DFT results

Compound & Case & Theory & Computed electronic band gap [eV] & expt. \\
\hline
L10 NiPt & (110)-layered antiferromagnetic order & RPBE & 0.0 & Pt0.5Ni0.5 (alloy, disordered fcc, Fm-3m): band gap 0 eV (a metal, no gap) \\